interstitial H in amorphous In-Ga-Sn-Zn oxide (In:Ga:Sn:Zn = 2:1:1:2), 145-atom sample no. 4; HISS (remark: a learned potential made the glass; the activation energy is too high, to judge by measurements on In-Ga-Zn oxides); migration energy for long-range transport measured from the global-minimum site, charge state +1 1.51 eV
4H-SiC, carbon vacancy defect next to vanadium incorporated on the silicon sublattice, on the hexagonal site of C and the quasi-cubic site of Si, net spin 0 μB at charge -1 and 1 μB at charge -2, in a metastable form at charge -1; HSE06 (remark: may be a broken-symmetry spin state; a lower electronic state was found; such values missed their lab check); 0 K emission peak width (FWHM) for capture of a CBM electron by the -1 charge state 0.38 eV; emission bandwidth at 0 K for hole capture by a center of charge -2 0.37 eV
amorphous mixed oxide of indium, gallium and zinc in the atomic proportions 10:1:1, H atom (of a hydroxyl; nearest O at 0.983 and 1.89 Å; its O has In at 2.25 Å (which has 6 O), In at 2.27 Å (6 O), In at 2.28 Å (6 O)) at interstitial H (charge +1; as a hydroxyl; nearest metals In at 2.8 Å, In at 2.9 Å, In at 2.9 Å, In at 3.0 Å and In at 3.0 Å); LAK on r2SCAN geometries (remark: such values missed their lab check, which had only other elements; a learned potential made the glass; includes a lasting rearrangement of the glass); electric quadrupole coupling constant C_Q of the ²H nucleus 0.241 MHz; ηQ 0.00
Ti3SiC2 (space group P6_3/mmc, #194), manganese incorporated on the carbon sublattice; RPBE on r2SCAN geometries; Mn magnetic moment 0.44 Bohr magnetons
reaction of MoOF4 with SiH2Cl2 to form MoO(SiHCl2)F3 and HF in the gas phase; PW6B95-D3(BJ)//ωB97X-D3(BJ) (ωB97X-V for some structures) (remark: not checked against measurements); activation enthalpy ΔH‡ at 298 K for the singlet pathway from isolated reactants 190.9 kJ/mol
monoclinic HfO2 (space group P21/c), W on Hf's site next to interstitial H, charge +1, spin 1, about C1 symmetry, nucleus: Hf with 7 O at 2.03 to 2.27 Å, 3.45 Å from the atom with the most spin; DD-PBE0 on HSE06 geometries; N↑ − N↓ in the atom's Voronoi cell 0.003 electrons
amorphous Ga-Zn oxide (Ga:Zn = 2:1), O atom (neighbours Ga at 1.82 Å (which has 4 O), Ga at 1.83 Å (4 O), Zn at 2.02 Å (4 O); 2.28 Å from the defect) at an O vacancy (charge +2; the missing O was bonded to 3 Ga; nearest metals Ga at 2.3 Å, Ga at 2.4 Å, Ga at 2.7 Å, Zn at 2.9 Å and Ga at 3.1 Å), 1 eV broadening, energy scale calibrated to ZnO's measured peak; r2SCAN with half a core hole (remark: not checked against measurements; a learned potential made the glass; includes a lasting rearrangement of the glass); O K-edge XAS peak cross-section (1st of 2 peaks) 1.31 Mb; maximum cross-section σ_max of O K-edge absorption peak 2 of 2 0.48 Mb
amorphous mixed oxide of indium, gallium and zinc in the atomic proportions 3:2:1, In atom (bonded to 6 O at 2.09 to 2.40 Å), defect-free, quenched sample 5; HSE06 on r2SCAN geometries (remark: such values missed their lab check, which had only other elements; a learned potential made the glass); ¹¹⁵In quadrupolar coupling constant C_Q -164 MHz
Si2CN4 (space group Aea2, #41), platinum incorporated on the silicon sublattice; DD-RSH-CAM; r_min(Pt–N), charge state q = -1 2.00 Å; Δr(Pt) from the lattice site, q = -1 0.48 Å; r_min(Pt–N), charge state q = -2 2.07 Å; Δr(Pt) from the lattice site, q = -2 0.59 Å; r_min(Pt–N), charge state q = -3 2.06 Å; Δr(Pt) from the lattice site, q = -3 0.78 Å
the reaction TiI4* → TiI3* + I* on Al-terminated Al3Ti(110) precovered with 5.7 C2H5 per nm², 1.4 nm² cell; optB88-vdW//rev-vdW-DF2 (remark: the same calculation in rev-vdW-DF2 missed its lab check on clean surfaces' barriers; the saddle has no imaginary mode on a rigid slab; the program warned about an electronic state; the layer rearranges into a higher form than its reference, and a lower one may exist; it binds differently on the clean surface); transition-state destabilisation relative to the clean surface, both energies referenced to the gas (positive = less stable) 2.69 eV
interphase-boundary diffusion of Br along coincidence-matched Rh(111)/Al-terminated α-Al2O3(0001), matched at 3:1 surface cells, rotated by 30°, Al2O3 strained by -2.2% and -2.2%; RPBE (remark: the same calculation in r2SCAN missed its lab check; an idealized interface; the cell's two interfaces act on each other across the thin layer); Ea along [-101], with any defect formation energy included 1.85 eV; Ea along [1-21], with any defect formation energy included 1.85 eV; activation energy in the easiest direction minus the bulk value -0.86 eV; Qgb,min − Q_bulk + E_seg -2.47 eV
diamond cubic Si (space group Fd-3m), Au on Si's site next to interstitial Mn, charge -1, spin 5/2, about C3v symmetry; DD-PBE0 on HSE06 geometries (remark: sensitive to the k-mesh); total spin population on the Au atoms 0.07 electrons; total spin population on the Mn atoms 3.76 electrons; total spin population on the Si atoms 1.17 electrons
Ga2O3 in the amorphous phase, H atom (neighbours Ga at 1.57 Å (which has 4 O); nearest O at 2.38 and 2.43 Å) at an O vacancy with one H 2.1 Å away (charge -1; as H on metal; the missing O was bonded to 3 Ga; the metals nearest to the vacant site are Ga at 1.4 Å, Ga at 1.6 Å, Ga at 2.2 Å, Ga at 3.2 Å and Ga at 3.6 Å); r²SCAN (remark: such values missed their lab check, which had only other elements; a learned potential made the glass; metals trap two of the electrons); electric quadrupole coupling constant C_Q of the ²H nucleus 0.079 MHz; ηQ 0.05
Ir (space group Fm-3m, #225), cleavage fracture on a (111) plane decorated with Cr_Ir substitutional defects, 3.91 Cr per nm² or 1 per 4 primitive cells of the plane, neutral cell, cut between atomic planes 2.22 Å apart; PBEsol on rescaled r2SCAN geometries (remark: the same calculation in r2SCAN missed its lab check); segregation energy per Cr atom from the bulk to the relaxed fracture surface (negative for an embrittler) 0.51 eV; change in relaxed work of separation ΔW_sep/W_sep,0 relative to the pure crystal 6.1 %
α-quartz SiO2 (0001) face, 9.7 geminal silanols per square nanometre, after adding 4.2 HCl units per square nanometre, recoil ejection of HCl from the surface, kick along the outward normal to the group HCl as a whole, which has no covalent bonds to the surface and whose H lies 0.93 Å below the highest atom, 1.44 nm² cell at 0 K; r2SCAN+rVV10 on r2SCAN geometries (remark: not checked against measurements); energy cost of removing a neutral HCl group with both fragment and surface held rigid 0.47 eV
AlSc (space group Pm-3m, #221), anti-site disordering, long-range order parameter 0.75, where 1 is ordered and 0 random, begun with parallel moments; r2SCAN on PBEsol geometries (remark: this functional tends to overestimate metals' moments; relaxed without spin); magnetic moment magnitude averaged over atoms 0.03 Bohr magnetons; largest absolute magnetic moment on any atom 0.40 Bohr magnetons
single Y interstitial in amorphous sp² BN, charge +3, Fermi level at mid-gap, mean over cells' lowest sites; DD-PBE0 on r2SCAN geometries (remark: not checked against measurements; the glass is a bond-switching model; the glass settled further in some cells); solution energy relative to a free yttrium atom -5.06 eV
the reaction cyclo[CCH2CH2CHCHCH2CH2CH]* + O* → cyclo[CCH2CH2CHCHCH2CHCH]* + OH* on Rh(100); harmonic transition-state theory on rev-vdW-DF2 (remark: this method missed its lab check on barriers); lg(kf/s⁻¹) at 200 °C, site-normalised, unit coverages 2.8; lg(kf/s⁻¹) at 300 °C, site-normalised, unit coverages 4.5; lg(kf/s⁻¹) at 400 °C, site-normalised, unit coverages 5.7; log10 of the reverse rate constant in s⁻¹ at 300 °C, per site at unit coverages -0.5
a free-standing (001) film of 6 cation layers cut from polar orthorhombic (Pca21) Hf0.5Zr0.5O2, polar axis c, Hf and Zr in alternate planes, with 1 × (O replaced by NH) on each face per 26 Å² cell, faces named by its polarization as cut; one-shot HSE06 on r2SCAN+rVV10 orbitals and geometries (remark: not checked against measurements; the film left that phase as it relaxed, and what it became depends on the search; rough, as the bare film leaves this phase); ΔE_rxn of the bare slab with NH3, evolving H2O, per O exchanged for NH (negative if exothermic) 1.097 eV
Ti (space group P63/mmc), V on Ti's site at the I2 stacking fault on (0001); r²SCAN (remark: this method missed its lab check; an electronic state is unsure; this method probably overstates the magnetism); Δγ per 1% of sites (dilute random solution estimate) -12.2 mJ/m²
bare RuO2(110), reaction Ti(NMe2)4 → Ti(NMe2)3* + NMe2* (dissociative adsorption), 1.18 nm² cell; r2SCAN+rVV10 (remark: r2SCAN+rVV10's magnetism here may be an artefact); zero-point vibrational energy (ZPVE) correction to the adsorption energy of the reactant before it reacts -0.04 eV
bare Si0.5Ge0.5(100), with buckled dimers (p(2×2)), C atom (in C9H17HfN2; bonded to 3 H and N; one of 4 alike) of reacted HfCp(NMe2)3 (split into C9H17HfN2 (on Ge) and C2H6N (on Si)), coverage 0.82 per nm²; r2SCAN on r2SCAN+rVV10 geometries (remark: one random arrangement of the alloy; other products may be lower); ground-state QTAIM charge of C 0.35 e; QTAIM charge of C in the presence of the core hole, including the hole's charge -0.73 e; screening electrons gained by the adsorbate with the core hole (Bader count, which overstates charge transfer) 0.22; spread of the C 1s initial-state shifts across like atoms (highest minus lowest) 0.25 eV
the reaction Si3H8* → SiH3SiHSiH3* + H* on Si-terminated tetragonal MoSi2(112) precovered with 3.6 (Cp) per nm², 1.65 nm² cell; r2SCAN+rVV10//rev-vdW-DF2 (remark: the same calculation in rev-vdW-DF2 missed its lab check on clean surfaces' barriers; the layer rearranges into a higher form than its reference, and a lower one may exist; the barrier may be too high, as the path starts above the reactants' lowest state; the search may have missed a lower arrangement of the layer); Ea,rev (from separately adsorbed products) 1.08 eV
reaction Al(CH3CH(CH2)CH3)2Cl* → Al(CH3CH(CH2)CH3)2* + Cl* on Al/Cu-terminated θ-CuAl2(101); RPBE//rev-vdW-DF2; activation energy (Ea) relative to the adsorbed reactant state 0.03 eV; saddle-point energy with respect to the gaseous reactant -0.19 eV
aqueous-phase oxidation of Si(SiH3)F2-SiH3 (a model cluster for silicon) by HO2⁻ at the Si-Si bond, 1 further explicit water, etchant at 1 mol/L, multistep oxidation; B3LYP-D4/C-PCM (remark: this method missed its lab check; with so few waters the barrier may be far off); Gibbs free energy at 25 °C of the upper point relative to the lower point (points taken from the ωB97M-V barrier) 14.4 kJ/mol
hexagonal La2O3 (space group P-3m1), Ge on La's site next to Ge on La's site, charge +1, spin 1/2, about C1 symmetry, nucleus: O with 1 Ge at 1.80 Å and 3 La at 2.52 to 2.72 Å, 1.8 Å from the atom with the most spin, mean of 2 alike; DD-PBE0 on HSE06 geometries (remark: this charge is never the stable one); ¹⁷O hyperfine coupling (Axx + Ayy + Azz)/3 -40.3 MHz; anisotropic ¹⁷O hyperfine coupling constant b (A∥ = a + 2b) -16.7 MHz; ¹⁷O NQCC -5.17 MHz; N↑ − N↓ in the atom's Voronoi cell 0.097 electrons
gaseous diethyl sulfide (Et2S), C atom (bonded to 2 H, C and S; one of 2 alike), isolated molecule; CCSD(T) with a fixed core hole on r2SCAN+rVV10 geometries; C 1s chemical shift referenced to the carbon atom bonded to 4 H in the free CH4 molecule 0.18 eV
GaEt3 adsorbed on bare β-Si3N4(0001), coverage 0.67 per nm², reacted: split into GaC2H5 (on N) and 2 × C2H5 (on Si), 2 Ga-C bonds opened; HSE06-D3//r2SCAN+rVV10 (remark: not checked against measurements; the surface is metastable, as it has a lower form; other products may be lower); adsorption energy with surface reaction, referenced to the gas-phase molecule (exothermic negative) -6.09 eV
slab model of the monoclinic ZrO2 (-111) surface (P21/c, free-standing, 6 cation layers), bare, doped with 2 In for Zr and 1 O vacancy per 44 Å² cell, dopants in the outermost cation layer; r2SCAN+rVV10 (remark: this method missed its lab check); In dopant segregation energy referenced to the mid-film position, negative for favorable segregation -0.864 eV per In
amorphous indium zinc oxide with an atomic In:Zn ratio of 1:2, O atom (bonded to 3 Zn; 1.52 Å from the defect) at interstitial H (charge +1; as a hydroxyl; nearest metals Zn at 2.3 Å, Zn at 2.4 Å, Zn at 2.6 Å, Zn at 2.6 Å and Zn at 2.6 Å); HSE06 on r2SCAN geometries (remark: such values missed their lab check; a learned potential made the glass); electric quadrupole coupling constant C_Q of the O-17 nucleus 3.09 MHz
the product complex of the gas-phase ligand exchange InF3 + In(CH3)3 → In(CH3)F2 + In(CH3)2F, singlet; ωB97X-D3(BJ); In–F distance (bond formed in the reaction) 2.19 Å; In-F Mayer bond order (bond formed by the reaction) 0.32
cubic In2O3, titanium–carbon defect pair (Ti_In–C_O), charge +2, spin 1/2, on the In site with 6 O at a mean 2.19 Å, about C1 symmetry, nucleus: In with 5 O at 2.09 to 2.18 Å, 3.5 Å from the atom with the most spin; r2SCAN on HSE06 geometries; indium-115 quadrupole coupling constant eQV_zz/h 298 MHz; N↑ − N↓ in the atom's Voronoi cell 0.004 electrons